DFT results

| Formula | Space group | Functional | Remark | Piezoelectric tensor component e15 [C m⁻²] | Piezoelectric tensor component e31 [C m⁻²] | Piezoelectric tensor component e33 [C m⁻²] |
|---|---|---|---|---|---|---|
| PbZrO4 | I41md, #109 | r2SCAN meta-GGA | signs depend on the cell's orientation | -0.14 | -0.01 | -0.39 |